zinc-blende MnSe
functional: r2SCAN meta-GGA
electron DOS mass: 1.24 m₀
lightest principal electron mass: 1.28 m₀
heaviest principal electron mass: 1.28 m₀
splitting between the lowest and next conduction bands at the conduction band minimum: 0.57 eV
hole density-of-states effective mass: 9.27 m₀
smallest principal effective mass of holes: 4.29 m₀

BaHgO2 [R-3m]
functional: HSE06 hybrid DFT
clamped-ion dielectric permittivity ε(∞): 3.20
lowest optical phonon frequency ω_opt(Γ): 75 cm⁻¹
maximum phonon frequency ω_max at Γ (with NAC): 717 cm⁻¹

LiPO3 [P64]
functional: r2SCAN+rVV10
calculated band-gap energy: 6.33 eV

Ga2IBr4Cl3 [P2]
functional: r2SCAN meta-GGA
principal EFG component V_zz at I: 200.86 10²¹ V/m²
field-gradient asymmetry (V_xx − V_yy)/V_zz at the I nucleus: 0.01
¹²⁷I NQR frequency ν_2 (±3/2 ↔ ±5/2): 1002.4 MHz

Ca(ClO2)2 [Ccce]
functional: HSE06 hybrid DFT
calculated band-gap energy: 4.23 eV

Ba2NiSi3 [P-62m]
functional: r2SCAN meta-GGA
Drude plasma frequency calculated with r2SCAN: 2.71 eV
line resistivity at 8 nm linewidth and 300 K (square cross-section, r2SCAN): 24.0 μΩ cm
electrical resistivity due to phonon scattering at 77 K, calculated with Ziman's formula and the r2SCAN functional: 9.15 μΩ cm
temperature coefficient of the phonon-limited resistivity at 300 K: 0.368 % per K
Drude mean free time of electrons at 300 K from the r2SCAN functional: 12.5 fs
resistivity ratio of the least conductive to the most conductive direction at the r2SCAN level: 11.43

Ni4Sn3P9 [R3]
functional: r2SCAN meta-GGA
crystal density: 5.38 g cm⁻³
E_hull (compound itself excluded from the hull): 82 meV per atom
cohesive energy per atom: 3.93 eV/atom
DOS at E_F: 0.37 per eV per atom

NbBeB [I41md]
functional: r2SCAN meta-GGA
crystal density: 6.21 g cm⁻³
E_hull (compound itself excluded from the hull): -75 meV per atom
cohesive energy per atom: 6.19 eV/atom
DOS at E_F: 0.06 per eV per atom

WO3 [Fd-3m]
functional: HSE06 hybrid DFT
calculated minimum direct band gap: 4.27 eV
expt.: WO3 (P21/c): smallest direct gap = 3.5 eV (direct optical gap, photoelectrochemical)

KGaSbH [Pmn21], temperature: 300, bands: hse06, carriers: electrons, doping: 19
functional: phonons at Γ and the response to a field (r2SCAN)
ε_static as supplied to AMSET: 9.4
effective polar optical phonon energy: 28 meV

ThNiCH [Pmmm]
functional: GGA-PBEsol
calculated band-gap energy: 0.00 eV

VRu3C [Pm-3m]
functional: r2SCAN meta-GGA
attenuation length at a wavelength of 30.4 nm from time-dependent DFT: 17.9 nm
attenuation length at a wavelength of 58.4 nm from time-dependent DFT: 5.1 nm
reflectivity at 30.4 nm (TDDFT): 0.68 %
reflectivity at 58.4 nm (TDDFT): 30.6 %